Simulation summary

Within PET-OMAD-S (machine-learned potential), Pd4SO3 (I-42m, No. 121) is found to have a bulk modulus of 147 GPa.

Within rSCAN, intermetallic Y3CuAl5 (P-62m, No. 189) is found to have a volume of 20.2 Å³ per atom.